Simulation summary

scalar-relativistic MP2 gives a free pair of neutral zirconium and antimony atoms (head-on approach along the lowest potential curve found, at the stated c.m. energy) (remark: not checked against measurements; less sure, as one determinant describes the pair poorly) a classical turning point at 3 eV of 1.951 Å and a classical turning point at 10 eV of 1.777 Å.
HSE06-D3(BJ)//r2SCAN+rVV10 predicts that the etch step (*C)3SiH + CH3(g) → (*C)3Si• + CH4(g) (CH3• taking H) on 4H-SiC(0001) surface with each topmost Si atom terminated by one H atom (0.98 nm² surface cell) (remark: this method missed its lab check on barriers; on the hexagonally stacked one of this polytype's two terraces; semilocal DFT tends to lower or remove radicals' barriers) has a ΔE‡ relative to the adsorbed reactants of 0.14 eV, a TS energy relative to isolated reactants of 0.01 eV, a reverse barrier from the adsorbed products of 0.91 eV and an overall reaction barrier, taken as the greatest climb from any state to a later one on the energy profile including desorption of 0.14 eV.
transition-state theory on RPBE predicts that a single Co adatom on Co(0001) with Zr in a quarter of its top layer (remark: not checked against measurements; the added element's arrangement is assumed; the prefactor is assumed, and may be tenfold off) has an exchange rate per path with a surface atom at 25 °C of 2.4e-08 s⁻¹, an exchange rate per path with a surface atom at 100 °C of 0.00032 s⁻¹, an exchange rate per path with a surface atom at 250 °C of 16 s⁻¹ and an exchange rate per path with a surface atom at 400 °C of 6600 s⁻¹.
HSE06 (partly with r2SCAN force constants) + T-matrix and Boltzmann transport predicts that a Cu interstitial in B3 aluminum monophosphide (defects of charge +1, ignoring scattering from mobile carriers) (remark: the same calculation in r2SCAN missed its lab check on dopants that give free carriers; the defect's scattering is probably a little low) has a concentration of defects at which the phonon thermal conductivity at 300 K falls by 10% of 3.3e+18 cm^-3 and a concentration of defects at which the phonon thermal conductivity at 300 K falls by 50% of 7.1e+19 cm^-3.
PBEsol ΔSCF on r2SCAN+rVV10 geometries predicts that an N atom (in C8H18MoN2; bonded to C and Mo; one of 2 alike) of the adsorbed product of the step O-H* + O-Mo(NtBu)2(NMe2)* → (O)2Mo(NtBu)2* + HNMe2 (earlier: Mo(NtBu)2(NMe2)2 binds at O-H and loses NMe2 as HNMe2) on amorphous SiO2 with 4.1 OH per nm² (coverage 0.69 per nm²) (remark: not checked against measurements; one small patch, and a learned potential made the glass; the surface is metastable, as it has a lower form; the product may have lower forms) has a core-level N 1s binding-energy shift (relative to N bonded to C and Mo in gaseous Mo(NtBu)2(NMe2)2) of 1.03 eV.
rev-vdW-DF2 gives TaI₄(ads) on Al₃Ta(110) with Al termination (remark: this method missed its lab check on binding energies) an adsorption Gibbs free energy ΔG_ads(T, p) at T = 200 °C and p = 10 Pa, harmonic approximation of -2.15 eV, an adsorption Gibbs free energy ΔG_ads(T, p) at T = 300 °C and p = 10 Pa, harmonic approximation of -1.86 eV and an adsorption Gibbs free energy ΔG_ads(T, p) at T = 400 °C and p = 10 Pa, harmonic approximation of -1.58 eV.
HSE06 on r2SCAN geometries gives an O atom (bonded to 2 In and 1 Ga; to 3 In and 1 Ga without the defect; 3.41 Å from the defect) at interstitial H (charge -1; as a hydroxyl; nearest metals Zn at 2.4 Å, In at 2.6 Å, In at 2.6 Å, In at 3.0 Å and In at 3.0 Å) in amorphous In-Ga-Zn oxide (In:Ga:Zn = 4:2:3) (remark: such values missed their lab check; a learned potential made the glass; it may ionize in a larger cell; metals trap two of the electrons, and in HSE06 such forms are almost never as stable as charge +1; includes a lasting rearrangement of the glass) a C_Q(¹⁷O) of 2.77 MHz.
r2SCAN+rVV10//rev-vdW-DF2 predicts that the surface reaction SiH₄* + Cl* → SiH₃* + HCl* on the Si-terminated NiSi₂(111) surface (remark: not checked against measurements) has an energy of reaction with all species adsorbed separately of 0.66 eV.